Calculated properties

| Compound | Space group | Case | Theory | Calculated widest band gap in the vicinity of the Fermi level [eV] | Calculated occupied-unoccupied gap [eV] |
|---|---|---|---|---|---|
| In6AsSb5 | C2 | Sn substituting for As, 1 in 4 | HSE06 | 0.234 | 0.000 |